r2SCAN+U gives NaGdTiMoO6 (space group P2_1, No. 4) a ρ of 6.04 g/cm^3 and a decomposition energy (negative if stable) of 37 meV atom⁻¹.
DFT-r2SCAN gives Zr3S2 (space group P6_3/mmc, No. 194) a ρ of 5.78 g/cm^3, a decomposition energy (negative if stable) of 12 meV atom⁻¹, a cohesive energy of 6.08 eV per atom and a density of states at the Fermi level of 0.21 per eV per atom.